{"formula": "(110) surface of silicon with every outermost atom terminated by a single hydrogen atom", "case": "etch step (*Si)(*SiH)SiF2 + H2O2(g) → (*SiH)SiF2(OH) + *Si(OH) (H2O2 breaking the Si-Si back bond; once the site has reacted with 1 HF), A_cell = 1.25 nm²", "xc": "r2SCAN+rVV10", "remark": "its k-points omit Γ, so the gap may be too wide", "calculated gap of the thin slab with its surface states (before the step) [eV]": 2.05, "calculated gap of the thin slab with its surface states (after the step, with any gaseous product gone) [eV]": 2.08}
{"formula": "(0001)-oriented β-Si3N4 covered by NH2 and NH species at respective areal densities of 6.0 and 6.0 per nm²", "case": "etch step (*N)2SiF2 + SF4(g) → (*N)SiF3 + *N(SF3) (SF4 breaking the Si-N back bond; once the site has reacted with 1 HF; the site also has a dative bond to *NH2), A_cell = 1.50 nm²", "xc": "HSE06-D3(BJ)//r2SCAN+rVV10", "calculated gap of the thin slab with its surface states (before the step) [eV]": 4.39, "highest occupied level of the slab (before the step, relative to vacuum) [eV]": -5.19, "lowest unoccupied level of the slab (before the step, relative to vacuum) [eV]": -0.80, "calculated gap of the thin slab with its surface states (after the step, with any gaseous product gone) [eV]": 4.17, "highest occupied level of the slab (after the step, with any gaseous product gone, relative to vacuum) [eV]": -6.01, "lowest unoccupied level of the slab (after the step, with any gaseous product gone, relative to vacuum) [eV]": -1.84}
{"formula": "bare GaAs(110)", "case": "etch step (*As)2(*AsF)GaF → the surface without it + GaF(g) (GaF leaving; once the site has reacted with 1 F2), 1.35 nm² cell", "xc": "HSE06-D3(BJ)//r2SCAN+rVV10", "remark": "its k-points omit Γ, so the gap may be too wide", "calculated gap of the thin slab with its surface states (before the step) [eV]": 2.06, "highest occupied level of the slab (before the step, relative to vacuum) [eV]": -6.15, "lowest unoccupied level of the slab (before the step, relative to vacuum) [eV]": -4.09, "calculated gap of the thin slab with its surface states (after the step, with any gaseous product gone) [eV]": 1.77, "highest occupied level of the slab (after the step, with any gaseous product gone, relative to vacuum) [eV]": -5.81, "lowest unoccupied level of the slab (after the step, with any gaseous product gone, relative to vacuum) [eV]": -4.04}
{"formula": "α-cristobalite SiO2(101) with 4.9 single silanols per nm²", "case": "reaction La-O-H* + SiH3(NiPr2) → La-O-SiH3* + HNiPr2 (next cycle's ligand exchange; following O-H* + LaCp3 → O-La(C5H5)2* + CpH and then O-La(C5H5)2* + H2O → O-La(C5H5)(OH)* + CpH and then O-La(C5H5)(OH)* + H2O → O-La(OH)2* + CpH; the grafted La is bonded to two O and two OH of the surface), 1.63 nm² cell", "xc": "HSE06-D3(BJ)//r2SCAN+rVV10", "remark": "the reference surface relaxed to a lower form; the starting fragment isn't quite the equation's", "calculated gap of the thin slab with its surface states (before the step) [eV]": 6.85, "highest occupied level of the slab (before the step, relative to vacuum) [eV]": -8.06, "lowest unoccupied level of the slab (before the step, relative to vacuum) [eV]": -1.21, "calculated gap of the thin slab with its surface states (after the step, with any gaseous product gone) [eV]": 6.95, "highest occupied level of the slab (after the step, with any gaseous product gone, relative to vacuum) [eV]": -8.25, "lowest unoccupied level of the slab (after the step, with any gaseous product gone, relative to vacuum) [eV]": -1.30}
{"formula": "clean GaP(110)", "case": "reaction Te (adatom) + P (top layer) → Te (top layer) + P (adatom) (incorporation of an adatom), 1.25 nm² cell", "xc": "HSE06-D3(BJ)//r2SCAN+rVV10", "remark": "its k-points omit Γ, so the gap may be too wide", "calculated gap of the thin slab with its surface states (with Te as an adatom) [eV]": 2.24, "highest occupied level of the slab (with Te as an adatom, relative to vacuum) [eV]": -5.97, "lowest unoccupied level of the slab (with Te as an adatom, relative to vacuum) [eV]": -3.73, "calculated gap of the thin slab with its surface states (with Te in the top layer, and the P atom that it displaced as an adatom nearby) [eV]": 2.08, "highest occupied level of the slab (with Te in the top layer, and the P atom that it displaced as an adatom nearby, relative to vacuum) [eV]": -5.81, "lowest unoccupied level of the slab (with Te in the top layer, and the P atom that it displaced as an adatom nearby, relative to vacuum) [eV]": -3.74}
{"formula": "Ge(111), with one H on each top Ge atom", "case": "etch step (*Ge)SiF3 + HCl(g) → *GeH + SiClF3(g) (HCl breaking the last Si-Ge back bond), 1.25 nm² cell", "xc": "HSE06-D3(BJ)//r2SCAN+rVV10", "remark": "its k-points omit Γ, so the gap may be too wide", "calculated gap of the thin slab with its surface states (before the step) [eV]": 1.82, "highest occupied level of the slab (before the step, relative to vacuum) [eV]": -5.27, "lowest unoccupied level of the slab (before the step, relative to vacuum) [eV]": -3.45, "calculated gap of the thin slab with its surface states (at the transition state) [eV]": 1.82, "calculated gap of the thin slab with its surface states (after the step, with any gaseous product gone) [eV]": 1.82, "highest occupied level of the slab (after the step, with any gaseous product gone, relative to vacuum) [eV]": -4.87}
{"formula": "hydroxylated α-Al2O3(0001) surface with 15.3 nm⁻² of bridging OH", "case": "reaction O-BCl2* + H2O → O-BCl(OH)* + HCl (co-reactant's ligand exchange; following O-H* + BCl3 → O-BCl2* + HCl; the grafted B is bonded to one O of the surface), A_cell = 1.37 nm²", "xc": "r2SCAN+rVV10", "calculated gap of the thin slab with its surface states (before the step) [eV]": 5.23, "calculated gap of the thin slab with its surface states (after the step, with any gaseous product gone) [eV]": 5.29}
{"formula": "Si0.5Ge0.5(100)(2×1) with two H per dimer (one on each atom)", "case": "etch step (*GeH)(*Si)2SiH + HCl(g) → (*Si)2SiHCl + *GeH2 (HCl breaking the Si-Ge dimer bond), Si site with initial bond lengths Si–H 1.49 Å, Si–Si 2.35 and 2.36 Å, Si–Ge 2.46 Å, cleavage of the 2.46 Å bond, 1.22 nm² surface cell", "xc": "HSE06-D3(BJ)//r2SCAN+rVV10", "remark": "its k-points omit Γ, so the gap may be too wide; one random arrangement of the alloy", "calculated gap of the thin slab with its surface states (before the step) [eV]": 2.07, "highest occupied level of the slab (before the step, relative to vacuum) [eV]": -5.26, "lowest unoccupied level of the slab (before the step, relative to vacuum) [eV]": -3.19, "calculated gap of the thin slab with its surface states (after the step, with any gaseous product gone) [eV]": 2.12, "highest occupied level of the slab (after the step, with any gaseous product gone, relative to vacuum) [eV]": -5.44, "lowest unoccupied level of the slab (after the step, with any gaseous product gone, relative to vacuum) [eV]": -3.32}